Computed values

LC-ωPBE-D3(BJ)/SMD//B3LYP-D4 run on the aqueous cleavage of the Si-N bond of SiF3-N(SiH3)2 (a cluster model of silicon nitride) by water, 6 further explicit waters, in pure water, associative path (remark: this method missed its lab check) finished: Gibbs energy of the fourth transition state relative to the separated reactants (Si-N breaks, 25 °C) = 12.4 kJ/mol, Gibbs energy of the product complex relative to the separated reactants (25 °C) = -25.3 kJ/mol
LC-ωPBE-D3(BJ)/SMD//B3LYP-D4 run on the aqueous cleavage of the Si-O bond of SiF3-OSn(OH)3 (a cluster model of a silicate of Sn) by F⁻, 3 further explicit waters, etchant at 1 mol/L, associative path (remark: this method missed its lab check; in ωB97M-V/SMD it lies below a neighboring minimum, so is no barrier from that side; includes the metal's uptake of water; the metal may hold too few waters; forms with a further bridge, which can be much lower, were left out) finished: Gibbs energy of the fourth transition state relative to the separated reactants (H transfer, 25 °C) = -69.6 kJ/mol
r2SCAN-D4/SMD//B3LYP-D4 run on cleavage of the Si–O bond of a Si(OH)₂-O unit in the ring cluster Si(OH)₂O(SiH₂O)₃ (modelling SiO₂) by HF in aqueous solution, with 3 extra explicit water molecules and 1 M etchant, via an associative route (remark: this method missed its lab check) finished: Gibbs energy of the fourth transition state relative to the separated reactants (Si-O breaks, 25 °C) = 44.1 kJ/mol